DFT results

According to GGA-PBEsol, Pd2Al (space group I4/mmm) has an atomic volume of 14.1 Å³/atom.
According to HSE, the (110) face of tetragonal zinc(II) oxide (ZnO) (space group I4/m, tetragonal) (11.6 Å film) has an ionization potential of 6.76 eV. In experiments on ZnO (P63mc), the ionisation energy is 7.47 eV (valence band maximum relative to vacuum).
At the LDA level, monoclinic AgAu₃Sn (space group C2/c, monoclinic) shows a DOS within ~0.4 eV of E_F of 0.273 states/eV per atom.
According to LDA, a Sb dopant on a W site (site 2 of 4) in monoclinic W₂STe₃ (space group Pm, monoclinic) (25% Sb) has a DOS within ~0.4 eV of E_F of 0.440 states/eV per atom.
According to HISS, a (100)-oriented tetragonal SrTe₃ surface (space group P4̄2₁m, tetragonal) (7.8 Å film) has an EA of 3.92 eV.
According to r²SCAN, LiCuAl2Se4 (space group I-42m) has a lattice constant a of 5.513 Å and a c-axis length of 11.63 Å.
According to GGA-PBEsol, SnGeSeTe (space group R3m) has a ΔH_f of -0.26 eV atom⁻¹.
According to HSE, tetragonal TiVGe (space group I4/mmm, tetragonal) has a DOS within ~0.2 eV of E_F of 0.427 states/eV per atom.
According to HSE12s, monoclinic hafnium dioxide has a calculated largest energy gap near the Fermi level of 6.042 eV and a calculated HOMO-LUMO energy gap ΔE_HL of 6.042 eV. When it is measured, the band gap is 5.7 eV (monoclinic).
According to r²SCAN, rhombohedral In₂Al₃P₃Sb₂ (space group R3m, rhombohedral) has an atomic volume of 26.0 Å³/atom.
According to LDA, a neutral native Cl interstitial in monoclinic LiZnCl₃ (space group C2/m, monoclinic) (30-atom cell, from the pure elements) (remark: doubtful) has a formation enthalpy of 0.79 eV.
At the GGA-PBEsol level, a Te dopant on a Br site (site 3 of 6) in triclinic RbGaBr₆ (space group P1, triclinic) (1 in 18) shows a ΔE_sub of 2.51 eV.
At the r2SCAN+rVV10 level, a (100)-oriented orthorhombic Ca₂Ni₂Zn surface (space group Immm, orthorhombic) (6.1 Å film) shows a work function Φ of 3.31 eV.
At the HSE level, Cu3Ag4AuAl (space group Cm) shows a ΔH_f of -0.03 eV atom⁻¹.
According to MS0, a Pd dopant on a Pt site in rhombohedral TiCoPtAl (space group R3m, rhombohedral) (1 in 8) has a net spin magnetisation per cell of 0.000 μB and a largest local magnetic moment (spin contribution) of 1.645 μB.
According to BEEF-vdW, tetragonal BaCu₂O₂ (space group I4₁/amd, tetragonal) has a calculated largest energy gap near the Fermi level of 1.540 eV and a calculated HOMO-LUMO energy gap ΔE_HL of 1.540 eV.